- CaSn4Zn in Immm: PET-OMat-S (machine-learned potential) formation energy -0.21 eV per atom
- CdNi5 in Cmmm: HSE (remark: doubtful: it includes the strain energy of another functional's geometry) formation energy 0.05 eV per atom
- Al2PoTe2 in Imm2: RPA@r2SCAN formation energy -0.54 eV per atom
- NiTe6Ti3 in R-3: r2SCAN+rVV10 formation energy -0.72 eV per atom
- MgSr4Zn3 in I4/mmm: r²SCAN formation energy -0.12 eV per atom
- AlAs6In6P in R3m: SOGGA formation energy -0.17 eV per atom
- CSn2Y4 in I4/mmm: SCAN+rVV10 (remark: doubtful: it includes the strain energy of another functional's geometry) formation energy -0.87 eV per atom
- BrHOPb in P63mc: MACE-MPA-0 (machine-learned potential) formation energy -1.21 eV per atom